monoclinic gallium oxide, Re on the Ga site (ReGa), charge +1, spin 3/2, on the Ga site with 6 O at a mean 2.00 Å, about Cs symmetry, nucleus: Re with 6 O at 2.00 to 2.06 Å, part of the defect and with the most spin
functional: r2SCAN on HSE06 geometries
atomic spin population (Voronoi partitioning): 2.256 electrons